Formula	Symmetry	Case	Theory	Remark	Result	measured
tetragonal GeSiO₄	No. 113	(0 0 1) slab, 5.6 Å film	LDA	-	computed band gap 2.8 eV	-
cubic InAgRb₂Br₆	No. 225	-	PET-MAD-S 1.6 (machine-learned potential)	-	energy of formation -1.4 eV per atom	-
tetragonal K₂BrI	No. 123	-	HSE06	-	computed smallest direct gap 4.394 eV	-
monoclinic InSc₅N₆	No. 12	(1 0 0) slab, 4.8 Å film	PBEsol	-	work function 3.5 eV	-
orthorhombic Ti₂ZrPb₃O₉	No. 25	substitutional fluorine on the oxygen site (site 2 of 6), 1 in 18	HSE06	doubtful	net spin moment of the cell 0.000 μB; largest spin moment on one atom 0.000 μB	-
orthorhombic FeCu₂GeS₄	No. 42	substitutional indium on the iron site, 1 in 4	PBE	-	lattice constant a 7.620 Å; lattice constant b 7.615 Å; lattice constant c 10.70 Å; mean distance from the doped site to its 4 nearest neighbours 2.506 Å; change in volume per atom 2.633 %	-
MgSiN2	-	(110) film, about 10 Å thick (on the ordered crystal's own axes), with Ge for the outermost Mg	PBE	-	computed smallest direct gap 2.547 eV	-
trigonal Sn₂AgPd₂	No. 156	-	rev-vdW-DF2	-	density of states within about 0.4 eV of the Fermi level 0.314 states/eV per atom	-
FeAs2	-	(100) film, about 10 Å thick, with Bi for the outermost As	PBEsol	-	net moment 0.2 μB per atom	-
cubic Al₃Co	No. 221	substitutional lead on the aluminum site, 1 in 24	r2SCAN+rVV10	-	density of states within about 0.4 eV of the Fermi level 0.402 states/eV per atom	-
monoclinic AlGa₂In₂P₅	No. 8	neutral phosphorus-site vacancy (site 4 of 5), 30-atom cell	PBE	doubtful: the moment doesn't fit the electron count, so bands are partly filled on this k-mesh	net spin moment of the cell 0.625 μB; largest spin moment on one atom 0.126 μB	-
orthorhombic Ru₃TaTi₂	No. 65	-	PET-OMAD-S (machine-learned potential)	-	volume 15 Å³ per atom	-
monoclinic Cd₂SeS	No. 8	-	HSEsol	doubtful: it includes the strain energy of another functional's geometry	energy of mixing from CdSe and CdS in the P63mc structure 2.833 meV/atom	-
rhombohedral Cs₂ClBr	No. 166	-	PBE	-	volume 47 Å³ per atom	-
B2 RhFe	No. 221	(1 1 0) slab, 8.4 Å film	r2SCAN	-	work function 4.8 eV	-
MgZnGeO4	Imma	Cu substituting for Zn, 1 in 4	revPBE+D3(BJ)	doubtful: it includes the strain energy of another functional's geometry	substitution energy 1.8 eV	-
4H(b)-TaSe₂	-	neutral tantalum-site vacancy (site 1 of 2), 36-atom cell, Se-rich	PET-OMat-S (machine-learned potential)	doubtful: it includes the strain energy of another functional's geometry	defect formation energy 0.9 eV	-
orthorhombic Al₂GaAs₃	No. 71	(0 0 1) slab, 22.4 Å film	r2SCAN	doubtful: it includes the strain energy of another functional's geometry	surface energy 0.8 J/m²	-
trigonal Ni₂Pd	No. 164	-	MEAM (force field)	-	lowest optical phonon at the zone centre (negative if imaginary) 105.8 cm⁻¹	-
monoclinic Al₂InScN₄	No. 6	neutral interstitial scandium, 32-atom cell, from the pure elements	PBE	-	defect formation energy 3.1 eV	-
ceria (CeO2)	Fm-3m	(111) surface, 9.3 Å film	PBEsol	-	surface energy 0.8 J/m²	CeO2 (Fm-3m): mean surface energy 1.16 J/m² (surface enthalpy, anhydrous surface, averaged over facets, calorimetry on nanoparticles)
W2MoGeSi5	Cm	(010) surface, 4.6 Å film	r2SCAN	-	density of states within about 0.2 eV of the Fermi level 0.509 states/eV per atom	-
CuAu-ordered GaInP₂	-	substitutional tin on the indium site, 1 in 8	MACE-MPA-0 (machine-learned potential)	-	substitution energy 0.6 eV	-
cubic Al₄SbP₃	No. 215	substitutional silicon on the antimony site, 1 in 4	MACE-MPA-0 (machine-learned potential)	-	substitution energy 0.3 eV	-
orthorhombic SnGe₃	No. 31	-	r2SCAN+SOC	doubtful	density of states within about 0.2 eV of the Fermi level 0.030 states/eV per atom	-
monoclinic H₄CdZnO₄	No. 10	-	MACE-MPA-0+D3(BJ) (machine-learned potential)	-	bulk modulus 58 GPa	-
trigonal GaIn₂As₂Sb	No. 156	(112̄0) slab, 4.3 Å film	WC	doubtful: it includes the strain energy of another functional's geometry	surface energy 0.4 J/m²	-
3R-InCuO₂	-	(101̄0) slab, 4.8 Å film	revPBE+D3(BJ)	doubtful: it includes the strain energy of another functional's geometry	surface energy 1.6 J/m²	-
rhombohedral GaInSc₂O₆	No. 146	-	PBE	-	computed widest gap near the Fermi level 3.285 eV; computed gap between filled and empty levels 3.285 eV	-
corundum-type In2O3	R-3c	(0001) surface, 12.3 Å film	rev-vdW-DF2	doubtful: it includes the strain energy of another functional's geometry	surface energy 1.3 J/m²	-
trigonal GeBi₃SbTe₇	No. 156	neutral tellurium-site vacancy (site 3 of 7), 36-atom cell	r2SCAN+rVV10	-	mean outward shift of the defect site's first shell of neighbours -0.156 Å; largest shift of a host atom 0.331 Å	-
rhombohedral YLa	No. 160	-	PBE	-	energy of formation 0.0 eV per atom	-